Crystal, Symmetry, Case, Theory, Remark, Result
PtIr₅Mo₂, Amm2, -, r2SCAN+SOC, -, N(E) within ~0.4 eV of EF 0.727 states/eV per atom
Zn₄S₃Se, Cm, -, r2SCAN meta-GGA, -, strong-absorption edge at α = 10 × 10⁴ cm⁻¹ 3.846 eV; reflectivity at 589 nm 19.39 %; n(589 nm) 2.573; k (589 nm) 0.004; n(193 nm) 2.988; k (193 nm) 2.457
Ga2AlP2Sb, Cm, "(010) surface, 4.0 Å film", GGA-PBEsol, -, VBM depth below vacuum 5.39 eV
SnNbZrS₆, P3m1, "substitutional selenium impurity at the sulfur site (site 5 of 6), site fraction 1/24", HSE06+D3(BJ), -, N(E) within ~0.4 eV of EF 0.191 states/eV per atom
BaTlAs, P3m1, "(11-20) surface, 6.9 Å film", GGA-PBEsol, -, γ_surf 0.50 J m-2
(112̄0) CuSrBaGe surface, R3m, t_film = 8.6 Å, PET-OMAD-S (machine-learned potential), -, γ_surf 0.55 J m-2
AlGa₅Sb₆, Pmm2, "neutral antimony vacancy (site 1 of 4), 24-atom supercell, elemental reference states", GGA-PBEsol, doubtful, energy of formation 2.78 eV
Ni₂PdB, Cmcm, -, HSE06 hybrid DFT, doubtful: it relaxed to a cell whose proportions differ from the given one's by over 8%, heat of formation -0.20 eV/atom
(100) GaZn₂LaGe surface, Imm2, t_film = 8.5 Å, BLYP, -, E_vac − EF 3.23 eV
SnPb₂SSe₂, P3̄m1, -, r2SCAN meta-GGA, -, heat of formation -0.59 eV/atom
(001) Pt₂Rh₅ surface, I4/mmm, t_film = 13.4 Å, GGA-PBEsol, -, γ_surf 2.02 J m-2
Ta₃GeSi₅, C2, -, SevenNet-l3i5 (machine-learned potential), -, VRH shear modulus G 81.49 GPa; Young's modulus (Voigt–Reuss–Hill average) 209.2 GPa; Poisson's ratio from the Hill-averaged bulk and shear moduli 0.283; vL (polycrystal) 5.379 km s⁻¹; vt (polycrystal) 2.958 km s⁻¹; θD from elastic constants 398.3 K
GaMnGe, P4/nmm, "substitutional iron impurity at the manganese site, site fraction 1/8", PBEsol+DMFT, -, largest long-lived d-shell local moment in the paramagnetic state 2.486 Bohr magnetons; largest unscreened (instantaneous) d-shell local moment 2.942 Bohr magnetons
MoIr3, P63/mmc, "(0001) surface, 4.4 Å film", HSE06 hybrid DFT, doubtful: it includes the strain energy of another functional's geometry, γ_surf 2.78 J m-2
LiBaOH, P4/nmm, -, HSE06 hybrid DFT, -, calculated widest DOS gap near the Fermi level EF 3.343 eV; calculated occupied-unoccupied gap 3.343 eV
Au₄Ti, C2/m, "substitutional tin impurity at the gold site, site fraction 1/24", PET-MAD-S 1.6 (machine-learned potential), -, substitution energy 0.85 eV
FeScGe, I4/mmm, -, GGA-PBEsol, -, bulk elastic modulus 113 GPa
MoWV₁₄, Cmmm, "neutral antisite tungsten on the vanadium sublattice (site 2 of 6), cell size N_atoms = 32", r2SCAN meta-GGA, -, N(E) within ~0.4 eV of EF 1.366 states/eV per atom
BiSnCu, F4̄3m, -, r2SCAN+rVV10, -, calculated occupied-unoccupied gap 0.000 eV
LaYSc6, P-6m2, "neutral Sc vacancy (site 2 of 2), 24-atom cell, from the pure elements", r2SCAN meta-GGA, -, energy of formation 1.50 eV
K₂NiF₆ (dipotassium hexafluoronickelate), Fm3̄m, "(110) surface, t_film = 5.7 Å", r2SCAN meta-GGA, -, VBM depth below vacuum 8.54 eV
Sc₂MgSe, R3̄m, -, r2SCAN meta-GGA, -, average volume per atom 23.0 Å³/atom
TaPt8, I4/mmm, -, GGA-PBEsol, -, lowest optical-branch frequency at the BZ center (negative for an imaginary mode) 91.54 cm⁻¹
HfP₂O₆F₂, P3̄m1, "freestanding sheet, 3-layer", r2SCAN+D3(BJ)-ATM, -, cleavage energy 0.24 J m-2